DFT results

1. α-quartz SiO2(0001) with a geminal silanol density of 9.7 nm⁻², C atom (in C12H33HfN4; bonded to 3 H and N; 2.3 Å above the adsorbate-free surface's top heavy atom; one of 2 alike) of reacted Hf(NEtMe)4 (turned into C12H33HfN4 (with H from the slab, on O)), coverage 0.70 per nm²: HSE06 ΔSCF on r2SCAN+rVV10 geometries (remark: not checked against measurements; other products may be lower) core-level C 1s binding-energy shift (relative to C bonded to 3 H and N in gaseous Hf(NEtMe)4) 0.07 eV